Calculated properties

| Compound | Space group | Case | Functional | Height h above the ideal (unrelaxed) terrace [Å] | Minimum Pd-Cu distance [Å] |
|---|---|---|---|---|---|
| Cu | Fm-3m | solute Pd on the (100) surface, unreconstructed, with the step along [011], on the vicinal (9 -1 1) surface with terraces 11.4 Å wide, one Pd per 7.6 Å of step, with Pd as an adatom on the terrace | DFT-PBEsol | 1.63 | 2.46 |